{"compound": "hexagonal HfN₄Ta₃", "space_group": "P6̄m2, #187", "method": "DFT-PBEsol", "energy of formation [eV per atom]": -1.44}
{"compound": "tetragonal BiClMn₂", "space_group": "P4mm, #99", "method": "MACE-MPA-0 (machine-learned potential)", "remark": "doubtful: it includes the strain energy of another functional's geometry", "energy of formation [eV per atom]": 0.09}
{"compound": "rhombohedral Co₃CrSi₄", "space_group": "R3, #146", "method": "DFT (r2SCAN)", "remark": "doubtful: it includes the strain energy of another functional's geometry", "energy of formation [eV per atom]": -0.35}
{"compound": "rhombohedral AlInPSb", "space_group": "R3m, #160", "method": "DFT-PBE", "remark": "doubtful: it includes the strain energy of another functional's geometry", "energy of formation [eV per atom]": -0.14}
{"compound": "VSiC2", "space_group": "P63mc", "method": "DFT-PBEsol", "energy of formation [eV per atom]": 0.08}
{"compound": "tetragonal Fe₈Nd₃P₈Pr", "space_group": "P4/mmm, #123", "method": "DFT-PBE", "energy of formation [eV per atom]": -0.98}
{"compound": "cubic As₆ErGd₂Li₂₀", "space_group": "Fm3̄m, #225", "method": "PBE+U", "energy of formation [eV per atom]": -0.41}
{"compound": "tetragonal lutetium orthoniobate", "space_group": "P4̄m2, #115", "method": "MACE-MPA-0+D3(BJ) (machine-learned potential)", "energy of formation [eV per atom]": -3.19}
{"compound": "monoclinic BIn₅P₆", "space_group": "Cm, #8", "method": "DFT-PBEsol", "energy of formation [eV per atom]": -0.13}
{"compound": "orthorhombic SSe₃Sn₄", "space_group": "Pmm2, #25", "method": "DFT (LDA)", "remark": "doubtful: it includes the strain energy of another functional's geometry", "energy of formation [eV per atom]": -0.43}
{"compound": "CuInI3Br", "space_group": "Cm", "method": "PBE+D3(BJ)", "energy of formation [eV per atom]": -0.66}
{"compound": "cubic InLi", "space_group": "Pm3̄m, #221", "method": "PBE+D3(BJ)", "remark": "doubtful: it includes the strain energy of another functional's geometry", "energy of formation [eV per atom]": -0.35}